Simulation summary

crystal  symmetry  case  method  remark  result
trigonal Ni<sub>2</sub>In<sub>3</sub>(10-10) surface  P-3m1  d<sub>slab</sub> = 3.8 Å  SevenNet-0 (machine-learned potential)  -  E<sub>surf</sub> 0.98 J m⁻²
rhombohedral Ge<sub>4</sub>Te<sub>3</sub>Se  R3m  -  GGA-PBEsol  doubtful: it includes the strain energy of another functional's geometry  E<sub>form</sub> -0.10 eV/atom
monoclinic NiAl<sub>3</sub>  C2/m  -  PET-OMat-S (machine-learned potential)  -  mean atomic volume 14.5 Å^3/atom
trigonal AlBN<sub>2</sub>  P3m1  -  GGA-PBEsol  -  a-axis length 2.850 Å; c 4.664 Å; mass density 3.330 g/cc; mean distance to the closest neighbouring atom 1.641 Å; minimum interatomic distance 1.518 Å
Hf4Ti3N7  R-3m  O substituting for N (site 1 of 4), 14.3% O  GGA-PBEsol  -  DOS within ~0.4 eV of E<sub>F</sub> 0.382 states/eV per atom
tetragonal Sr<sub>2</sub>ZrTiO<sub>6</sub>(100) surface  I4/m  d<sub>slab</sub> = 11.2 Å  vdW-DF  doubtful: it includes the strain energy of another functional's geometry  E<sub>surf</sub> 1.19 J m⁻²
hexagonal WN(10-10) surface  P6<sub>3</sub>/mmc  d<sub>slab</sub> = 9.8 Å  GGA-PBE  -  DOS within ~0.4 eV of E<sub>F</sub> 0.467 states/eV per atom
rhombohedral Sc<sub>2</sub>Se<sub>2</sub>Te  R-3m  freestanding sheet, thickness of 3 layers  HSE  -  calculated E<sub>g</sub> (direct) 2.332 eV
hexagonal RbTiPBr<sub>2</sub>  P-6m2  neutral Ti<sub>P</sub>, calculated in a cell of 35 atoms  GGA-PBEsol  -  DOS within ~0.4 eV of E<sub>F</sub> 0.433 states/eV per atom
monoclinic Mo<sub>4</sub>Se<sub>4</sub>TeS<sub>3</sub>  Cm  neutral V<sub>S</sub> (site 3 of 3), 24-atom cell, μ<sub>i</sub> = μ<sub>i</sub>(pure element)  PBE+D3(BJ)  -  energy of formation 3.44 eV
Hg3Zn5Se8  Pm  As substituting for Se (site 5 of 8), 6.25% As  GGA-PBE  -  a-axis length 7.287 Å; b lattice parameter 4.141 Å; c 14.01 Å; ⟨d<sub>NN</sub>⟩ (dopant site, 4-fold coordination) 2.501 Å; relative change in volume per atom -0.346 %
monoclinic PbSi<sub>4</sub>Ge<sub>5</sub>  Cm  neutral Pb<sub>Si</sub> (site 4 of 4), 30-atom cell, μ<sub>i</sub> = μ<sub>i</sub>(pure element)  PET-OMat-S (machine-learned potential)  -  energy of formation 0.81 eV
orthorhombic SnGeO<sub>4</sub>  Pmn2<sub>1</sub>  neutral V<sub>O</sub> (next to 3 Sn), 24-atom cell, μ<sub>i</sub> = μ<sub>i</sub>(pure element)  GGA-PBEsol  -  energy of formation 3.94 eV
tetragonal Ta<sub>2</sub>Se(100) surface  P4/nmm  d<sub>slab</sub> = 8.4 Å  LDA+SOC  -  work function 4.36 eV
4H-SiC(10-10) surface  -  H-terminated 8.0 Å slab  SevenNet-0 (machine-learned potential)  -  excess energy per unit surface area vs. the bulk and free H<sub>2</sub> molecules -0.164 J m⁻²
BaSrCd2As4O14  P1  -  GGA-PBEsol  -  mean atomic volume 14.2 Å^3/atom